DFT results

Formula, Case, Method, Remark, Result
alpha-Al2O3, "Zr incorporated on the Al sublattice (ZrAl), spin-polarized, total moment 1 μB at charge state 0 and 2 μB at charge state -1", DD-r2SCAN, -, generalised configuration coordinate offset ΔQ between the 0 and -1 charge states 1.25 amu^½ Å; maximum atomic displacement between charge states 0 and -1 0.10 Å
SiO2/Si0.75Ge0.25(001) strained to Si, "Si dangling bond (backed by two Si and one Ge, a centre of the Pb family) with added F near the interface, d_int = 0.9 Å (in Si0.75Ge0.25, from interface #1)", r²SCAN, one site in one model; shallow levels aren't counted; a lower structure may be missing, equilibrium defect charge state across the full band gap of Si0.75Ge0.25 0.00 e
Ge_Hf defect near the interface between amorphous HfO2 and the amorphous InGaZn4O7 beneath it, "within a-HfO2, 1.1 Å beyond interface 1, first shell of 5 O", HSE06, one site in one model, "spin-only total magnetic moment of the supercell, charge state +2 0.00 μ_B; shortest bond length of the Ge atom, to O, charge state +2 1.725 Å; net atomic charge on the Ge atom from IAO population analysis, charge state +2 1.52 e"
bare buckled-dimer Ge(100)-p(2×2) surface, "band of the antisymmetric deformation of CH3 bonded to N (mixed with the antisymmetric deformation of CH3 bonded to C; scissor of CH2 bonded to C and N; 7 modes per cell) at the reacting site after the step Hf(NEtMe)4 → Hf(NEtMe)3* + NEtMe*, 1.3 nm² surface cell", rev-vdW-DF2, the product may have lower forms, intensity-weighted harmonic frequency ΣI_iω_i/ΣI_i 1428 cm^-1
gas-phase oxidative addition RhCp + H2S → RhHCp(SH), -, transition-state theory with Eckart tunneling on ωB97M-V//ωB97X-D3(BJ), "this method missed its lab check on rates; in ωB97M-V at 300 °C it's limited by collisions, so only an upper bound; part of the path wasn't followed, so the barrier may be higher; needs a change of spin, so may be far slower; overstated, as the saddle lies below the reactants; may be far slower at low pressure", log10 of the high-pressure-limit rate constant (cm³ molecule⁻¹ s⁻¹) for the triplet pathway at 100 °C -9.4; log10 of the high-pressure-limit rate constant (cm³ molecule⁻¹ s⁻¹) for the triplet pathway at 200 °C -9.3; log10 of the high-pressure-limit rate constant (cm³ molecule⁻¹ s⁻¹) for the triplet pathway at 300 °C -9.3; log10 of the high-pressure-limit rate constant (cm³ molecule⁻¹ s⁻¹) for the triplet pathway at 400 °C -9.3
reaction intermediate of IrCl3(g) + SiH2Cl2(g) → Ir(SiHCl2)Cl2(g) + HCl(g), "triplet, whose only reacting bonds are the old Ir-Cl and the new Ir-Si", PBE0-D3(BJ)//ωB97X-D3(BJ), not checked against measurements; strong spin-orbit coupling is left out, "H_rel (298 K, separated reactants as zero) -107.1 kJ/mol"
"NH2/H-terminated GaN(10-10) (one NH2 per surface Ga, one H per surface N)", "etch step *Ga + *NH + HF(g) + H2O(g) → *Ga-F + *NH-H + H2O(g) (HF splitting its H-F bond over Ga and NH, with H2O as the proton's relay), cell area 0.99 nm²", r2SCAN+rVV10, -, "energy of the highest occupied state of the initial slab, referenced to vacuum -5.09 eV; lowest unoccupied level of the slab relative to the vacuum level before reaction -2.53 eV; change Δp in the outward component of the cell's electric dipole moment from the starting surface to the activated complex -0.49 e Å"
amorphous Al2O3 on amorphous InGa3Zn2O8, "O atom (bonded to 1 Al at 1.74 Å, 1 Zn at 1.97 Å and 1 In at 2.18 Å; 3.1 Å from the defect's centre; 2.0 Å into the amorphous InGa3Zn2O8 from the interface) at an O vacancy with added S (charge 0; 0.6 Å into the amorphous Al2O3 from the interface) in a stack", r2SCAN ΔSCF on HSE06 geometries, atoms' shifts narrowly missed their lab check; one small model of the interface; includes a wider rearrangement of the stack, O 1s CLS vs. the same atom with the defect absent 0.31 eV